Computed values

amorphous SiO2 surface bearing 4.1 OH groups per nm², reaction BuNH2 → C4H10N* + H* (by N-H scission, opening one of the surface's Si-O bonds; BuNH2 = butylamine), 1.45 nm² supercell, gas pressure 10 Pa; transition-state theory on HSE06-D3(BJ)//r²SCAN+rVV10 (remark: r2SCAN+rVV10 missed its lab check on sticking probabilities; one patch of a glass that a learned potential made; the slab has a lower form; with estimated vibrations); log10 of the rate constant from the adsorbed state in s⁻¹ at 250 °C: -2.4
bare Ru(0001), reaction Hf(OtBu)4 → Hf(OtBu)3* + OtBu* (Hf(OtBu)4 = tetrakis(tert-butoxo)hafnium) at a full inhibitor layer of pyridine (bound by pyridine → pyridine*; 2.5 per nm²), less one molecule per cell,, 1.57 nm² cell, gas at 10 Pa; transition-state theory on rev-vdW-DF2//r²SCAN+rVV10 (remark: not checked against measurements; from a constrained structure, not a true saddle; with estimated vibrations); log10 of the rate constant from the adsorbed state in s⁻¹ at 250 °C: 4.0
amorphous Si3N4 with 4.3 NH2 and 4.3 NH per nm², reaction SiH2I2 → SiH2I* + I*, 1.16 nm² cell, gas at 10 Pa; transition-state theory on optB88-vdW//r²SCAN+rVV10 (remark: r2SCAN+rVV10 missed its lab check on sticking probabilities; its edge-sharing tetrahedra may be unusually reactive; one patch of a glass that a learned potential made; the adsorbed molecule has a nearly broken bond; the slab has a lower form; with estimated vibrations); log10 of the rate constant from the adsorbed state in s⁻¹ at 250 °C: 3.1
amorphous Al2O3 surface bearing 7.2 OH groups per nm², reaction [C5H7O2]* + Mo(NMe2)4 → NMe2* + [C5H7O2]Mo(NMe2)3* (Mo(NMe2)4 = tetrakis(dimethylamido)molybdenum) at a full inhibitor layer of acetylacetone (enol) (bound by Hacac + OH* → C5H7O2* + H2O; 3.6 per nm²), less one molecule per cell,, 1.11 nm² supercell, gas pressure 10 Pa; transition-state theory on rev-vdW-DF2//r²SCAN+rVV10 (remark: not checked against measurements; a higher saddle may lie on the way; an unconfirmed saddle; one patch of a glass that a learned potential made; the slab has a lower form; with estimated vibrations); log10 of the rate constant from the adsorbed state in s⁻¹ at 250 °C: -16.0
amorphous HfO2 with 6.7 OH per nm², reaction O-H* + Ru(tmm)(CO)3 → O-Ru(CO)3(tmm·H)* (Ru(tmm)(CO)3 = tricarbonyl(trimethylenemethane)ruthenium) at a full inhibitor layer of acetic acid (bound by AcOH + OH* → C2H3O2* + H2O; 6.7 per nm²), less one molecule per cell,, 1.19 nm² cell, gas at 10 Pa; transition-state theory on optB88-vdW//r²SCAN+rVV10 (remark: not checked against measurements; a surface atom is drawn up, over an unknown barrier; an unconfirmed saddle; one patch of a glass that a learned potential made; with estimated vibrations); log10 of the rate constant from the adsorbed state in s⁻¹ at 250 °C: -1.6
bare W(110), reaction [C4H7O]* + Mo(NtBu)2(NMe2)2 → NMe2* + [C4H7O]Mo(NtBu)2(NMe2)* (Mo(NtBu)2(NMe2)2 = bis(tert-butylimido)bis(dimethylamido)molybdenum) at a full inhibitor layer of butanal (bound by butanal → C4H7O* + ½ H2; 4.0 per nm²), less one molecule per cell,, 1.48 nm² cell, gas at 10 Pa; transition-state theory on rev-vdW-DF2//r²SCAN+rVV10 (remark: not checked against measurements; an unconfirmed saddle; its electronic state is in doubt; with estimated vibrations); log10 of the rate constant from the adsorbed state in s⁻¹ at 250 °C: -9.7